Calculated properties

BaGaP2N5 [P2_12_12_1] | r2SCAN+rVV10 | magnetic moment per atom: 0.0 μB/atom
Sc3Hf6Ir6PdPt2Bi3Sb6 [P3m1] | Meep, on r2SCAN with the gap of HSE06 | wire-grid polarizer extinction ratio at 365 nm: 58.5 dB | wire-grid transmittance T at λ = 365 nm: 57 %